Computed values

formula & space group & system & theory & remark & result & lab value \\
\hline
antifluorite K2PtCl6 & Fm-3m, cubic & (110) surface, 10.3 Å film & DFT-PBEsol & - & mean distance to the nearest neighbour 2.526 Å; distance between the film's outermost nuclei 9.998 Å; shortest distance between two atoms 2.308 Å & - \\
W2Cr5 & C2/m & (110) surface, 12.0 Å film & DFT-PBE & doubtful & work function 4.0 eV & - \\
MgZn2Te3 & P3m1 & (11-20) surface, 6.7 Å film & DFT-PBE & - & mean distance to the nearest neighbour 2.654 Å; distance between the film's outermost nuclei 4.970 Å; shortest distance between two atoms 2.610 Å & - \\
WMoSe4 & Pmma, orthorhombic & - & GLLB-SC & doubtful & mean electron mass 0.66 electron masses & - \\
SnHfSiO6 & P2 & - & rSCAN & doubtful: it includes the strain energy of another functional's geometry & energy of formation -2.7 eV per atom & - \\
Hf2CN & C2/m, monoclinic & - & DFT-PBE & - & lattice constant a 10.78 Å; lattice constant b 3.252 Å; lattice constant c 9.227 Å; density 13.06 g/cm³; mean distance to the nearest neighbour 2.266 Å; β of the conventional cell 115.4 ° & - \\
2H-InAs & - & (10-10) surface, 15.1 Å film & RPBE & - & electron affinity 4.4 eV & InAs (F-43m): electron affinity 4.9 eV (300 K) \\
CuPt-ordered GaAlAs2 & - & (11-20) surface, 8.0 Å film & DFT-PBEsol & - & electron affinity 4.2 eV & - \\